hexagonal AlPt2Y(10-12) surface (P63/mmc) by r2SCAN -> WF 3.91 eV
orthorhombic ZrHf2Sc2Si3(201) surface (Cmcm) by r2SCAN -> WF 3.33 eV
KBaBi(BO3)2 (C2/m) by r²SCAN+rVV10 -> net spin moment 0.00 Bohr magnetons per atom
orthorhombic VRb3O4 (Pnma) by r2SCAN -> mass density 3.77 g cm⁻³, E_compound − E_competing phases -153 meV atom⁻¹, cohesive energy E_c 4.63 eV atom⁻¹
rhombohedral Nb4NaC2N3(0001) surface (R-3m) by the study of adsorption in HSE06 (starting from r²SCAN's structures) -> HSE06-calculated hydrogen adsorption energy ΔE_H -0.63 eV, HSE06-calculated chlorine adsorption energy ΔE_Cl -1.91 eV, hydrogen adsorption energy minus chlorine adsorption energy with the HSE06 hybrid functional 1.28 eV
orthorhombic V2Cr2AlLiO8 (Cmc21) by r²SCAN+U (remark: the magnetic order is undecided) -> net spin moment 0.43 Bohr magnetons per atom
orthorhombic SnHgAg2Te4 (Pmn21) by r²SCAN+rVV10 -> bulk modulus B 43 GPa
tetragonal ordered Mg0.2Hg0.8S (I-4) by DD-RSH-CAM with spin-orbit coupling -> calculated minimum direct energy gap less the fundamental gap with the dielectric-dependent range-separated hybrid DD-RSH-CAM 0.00 eV